{"compound": "gaseous VO2(OH)⁺", "system": "doublet, cation of: hydroxodioxovanadium", "method": "ωB97X-D3(BJ)", "max. Hirshfeld spin on one terminal O atom at the central V": 0.95, "Hirshfeld spin population of the OH ligand": 0.02}